First-principles data

Crystal, Symmetry, Case, Functional, Remark, Result, measured
La8As3Se5, R-3m, "neutral Se vacancy (site 1 of 3), 32-atom cell, from the pure elements", SevenNet-0 (machine-learned potential), -, formation energy E_f 4.79 eV, -
Ni3Fe, P4/nmm, -, SOGGA, -, electronic density of states near the Fermi level (within about 0.2 eV) 1.296 states/eV per atom; spin polarization ratio near the Fermi energy -68.35 %; max. atomic spin moment ms 2.526 μB, "Ni3Fe (Cu3Au type, Pm-3m): ordered moment 2.99 μB (for Fe, ordered state)"
CdSnSCl₂, Cmcm, "freestanding sheet, 2-layer-thick film", HSE06, -, average electron effective mass 0.48 m_e, -
Pb₇SSe₄Te₂, C2/m, "neutral interstitial lithium atom, 42 atoms per supercell, pure elements as reference", optB88-vdW, doubtful: it includes the strain energy of another functional's geometry, formation energy E_f -0.15 eV, -
Y₅CuIn₄ (110) surface, P4/mmm, 4.9 Å slab, PBEsol, -, electronic density of states near the Fermi level (within about 0.2 eV) 0.936 states/eV per atom, -
famatinite-type Cu₃AsSe₄, -, "silver substituting for arsenic, substituted fraction x = 1/4", PET-OMat-S (machine-learned potential), -, substitutional energy 0.62 eV, -
AlGeTe3, -, "neutral Al vacancy in a sheet, 40-atom cell, from the pure elements", LDA, doubtful: it includes the strain energy of another functional's geometry, formation energy E_f 3.65 eV, -
KCaCl3, Cmcm, "neutral Ca vacancy, 30-atom cell, from the pure elements", PBEsol, "doubtful: the cell, or its vacuum, may be too small for this result", formation energy E_f 9.30 eV, -
NaYSSe, R3m, "(11-20) surface, 4.0 Å film", HISS, -, IP 6.49 eV, -
Sc2In3N5, R3m, "(11-20) surface, 3.5 Å film", HSE06, -, electron affinity 2.73 eV, -
LaYSbO₂ (100) surface, I4mm, 9.8 Å slab, HSE12, -, calculated electronic band gap 0.00 eV, -
Ni₅Cu (110) surface, P4/mmm, 3.5 Å slab, PBEsol+SOC, -, magnetization M 0.55 μ_B/atom, -
AlB2-type UB₂ (10-11) surface, -, 11.0 Å slab, PBEsol, -, work function 3.36 eV, UB2 (P6/mmm): work function 3.3 eV (thermionic emission)
open-framework Si (Si24), Cmcm, "substitutional tellurium (site 2 of 3), substituted fraction x = 1/36", PBEsol, -, calculated maximum gap around the Fermi energy 0.206 eV; calculated occupied-unoccupied gap 0.000 eV, "undoped Si (Si24, Cmcm): band gap 1.35 eV (quasi-direct)"
Nb₅Pd₄Au, P4/mmm, -, PET-OMAD-S (machine-learned potential), -, isotropic shear modulus μ (Hill approximation) 80.97 GPa; modulus of elasticity (Hill average) 211.9 GPa; elastic constant C11 302.4 GPa; elastic constant C12 103.0 GPa; elastic constant C13 142.0 GPa; elastic constant C33 285.1 GPa, -
Hg₂Zn₃S₂Te₃ (010) surface, Imm2, 8.5 Å slab, HSE06, -, calculated electronic band gap 1.35 eV, -
In4GaPSb4, Cm, "neutral In vacancy (site 1 of 4), 30-atom cell", HSE06, -, calculated maximum gap around the Fermi energy 0.515 eV; calculated occupied-unoccupied gap 0.000 eV, -
MnBiS₂Cl (010) surface, Pnma, 3.8 Å slab, r2SCAN, not the ground state, max. atomic spin moment ms 4.403 μB, -
La₂SeF₂Cl₂, R-3m, "freestanding sheet, 2-layer-thick film", HSE06+D3, -, IP 7.36 eV, -
SrCoTeO5, C2/c, "(110) surface, 10.4 Å film", PBEsol, -, γ_surf 0.72 J/m^2, -
ScZrZn2, Fm-3m, "(110) surface, 11.6 Å film", OFR2, -, electronic density of states near the Fermi level (within about 0.2 eV) 0.906 states/eV per atom, -
Ti₄FePd₃ (110) surface, P4/mmm, 8.0 Å slab, PET-OMat-S (machine-learned potential), -, γ_surf 1.69 J/m^2, -
SrCa₂Au (110) surface, P4mm, 10.6 Å slab, PBEsol, -, γ_surf 0.54 J/m^2, -
Pb₄Sn₄Se₃Te₅, Cm, "neutral antisite selenium on the tellurium sublattice (site 1 of 4), 32 atoms per supercell, pure elements as reference", r2SCAN, -, formation energy E_f -0.26 eV, -
RuN₂ (100) surface, Pnnm, 8.1 Å slab, HSE06, -, electronic density of states near the Fermi level (within about 0.2 eV) 0.281 states/eV per atom, -
Ge₃Si₅, I-42m, -, rSCAN, doubtful: it includes the strain energy of another functional's geometry, E_form 0.02 eV/atom, -
LiLuNiSn, F-43m, "neutral interstitial oxygen atom, 32 atoms per supercell, pure elements as reference", r2SCAN-L, doubtful: it includes the strain energy of another functional's geometry, formation energy E_f -2.28 eV, -
Sc7NiBr12, R-3, -, PBEsol0, -, calculated occupied-unoccupied gap 1.802 eV; max. atomic spin moment ms 0.661 μB, -
SnGe₂Si₄, Imm2, "neutral antisite silicon on the germanium sublattice (next to 2 Ge and 2 Sn), 28-atom supercell", HSE06, -, calculated maximum gap around the Fermi energy 0.643 eV; calculated occupied-unoccupied gap 0.643 eV, -
Hf₄TaN₄, I4/m, -, r2SCAN, -, calculated electronic band gap 0.00 eV, -
Ba₂Ca₂SbBiS (100) surface, I4mm, 7.8 Å slab, SevenNet-0 (machine-learned potential), -, γ_surf 0.36 J/m^2, -
MgRhNiIn (110) surface, F-43m, 6.6 Å slab, HSE06, -, work function 4.19 eV, -